DFT results

crystal  case  method  remark  result
gas-phase silylation reaction Nb(CH₃)₃Cl₂ + SiH₄ → Nb(SiH₃)(CH₃)₃Cl + HCl  -  r2SCAN-D4//ωB97X-D3(BJ)  not checked against measurements  reaction enthalpy at 298 K 166.3 kJ/mol
an isolated pair of neutral P and Xe atoms  lowest electronic state found, spin-unrestricted  scalar-relativistic r2SCAN  -  expectation value of S² (2 Å apart) 0.76; expectation value of S² (2.2 Å apart) 0.76; expectation value of S² (2.4 Å apart) 0.76; expectation value of S² (2.6 Å apart) 3.75; expectation value of S² (2.8 Å apart) 3.75; expectation value of S² (3 Å apart) 3.75
single Ti adatom on Ti(0001) with the in-plane lattice compressed by 1.5% in both directions  -  PBEsol  not checked against measurements  hopping diffusion barrier in the easiest direction 0.096 eV
In-Ga-O in the amorphous phase (In:Ga at. ratio 2:1)  13 O atoms (those within 4 Å of the defect) at an O vacancy (charge 0; the missing O was bonded to 3 In and 1 Ga; nearest metals In at 1.7 Å, In at 2.0 Å, Ga at 2.2 Å, In at 2.7 Å and Ga at 3.3 Å)  r²SCAN  not checked against measurements; a learned potential made the glass; includes a lasting rearrangement of the glass  mean initial-state O 1s binding-energy shift (relative to the same atoms without the defect) 0.30 eV